First-principles data

1. PdCo2FeN (P4/mmm, tetragonal): DFT (PBEsol) incompressibility 237 GPa
2. NaBaBi (F-43m): PBEsol+D3(BJ) incompressibility 24 GPa
3. InSe (indium monoselenide) (Pnnm, orthorhombic): DFT (PBEsol) incompressibility 33 GPa; vs expt.: InSe (phase not stated): bulk modulus = 24 GPa
4. PdKNaH2 (I4mm, tetragonal): PET-OMAD-S (machine-learned potential) incompressibility 19 GPa
5. CoMo3 (Pm-3n, cubic): MACE-MPA-0 (machine-learned potential) incompressibility 259 GPa
6. Cs6B2AsP3 (P1): DFT (PBEsol) incompressibility 16 GPa
7. SnIn3Ag4Sb4 (Pm, monoclinic): PET-OMAD-S (machine-learned potential) incompressibility 68 GPa
8. NaCsSe (P-6m2, hexagonal): PET-OMAD-S (machine-learned potential) incompressibility 18 GPa
9. ReSSe (P-3m1, trigonal): rVV10 incompressibility 50 GPa
10. Al4AsSb3 (P-4m2): DFT (PBEsol) incompressibility 58 GPa
11. Ti3Pt3Ge2Sn (I-4m2, tetragonal): DFT (PBEsol) incompressibility 161 GPa
12. Zn8S6TeSe (Pm): Stillinger-Weber (force field) incompressibility 80 GPa
13. SnMgK2S4 (I-42m, tetragonal): DFT (PBEsol) incompressibility 26 GPa
14. PtNiRh10 (I4/mmm, tetragonal): DFT (PBEsol) incompressibility 287 GPa
15. Ga2CuRh4Y (P4/mmm, tetragonal): PET-OMAD-S (machine-learned potential) incompressibility 172 GPa
16. ZnSr2 (I4/mmm, tetragonal): DFT (PBEsol) incompressibility 20 GPa
17. LiAlS2 (R-3m): DFT (PBEsol) incompressibility 67 GPa
18. YSeF (yttrium fluoroselenide) (P63mc, hexagonal): SevenNet-0 (machine-learned potential) incompressibility 57 GPa
19. CsGeSbBr6 (P312, trigonal): MACE-MPA-0 (machine-learned potential) incompressibility 11 GPa
20. Cd2AgAlTe4 (I-42m): PET-OMAD-S (machine-learned potential) incompressibility 44 GPa
21. BiCd6Ca3Sb2 (C2/m, monoclinic): DFT (PBEsol) incompressibility 49 GPa
22. MgRhZn (Pm): PET-MAD-S 1.6 (machine-learned potential) (remark: doubtful) incompressibility 113 GPa
23. RhTiLiSi (F-43m, cubic): AM05 incompressibility 167 GPa
24. Ag2Hf2ScY (P-1, triclinic): PET-MAD-S 1.6 (machine-learned potential) incompressibility 76 GPa